DFT results

formula, space group, case, functional, result
PtV₂Se₆, #12, spins ferromagnetic, r2SCAN+D3(BJ), electronic density of states near the Fermi level (within about 0.4 eV) 0.402 states/eV per atom; spin polarization near E_F 56.88 %; highest spin moment of any atom 1.398 Bohr magnetons
hexagonal URe₂, -, +3% uniaxial strain along [0001], r2SCAN, average transverse strain -1.107 %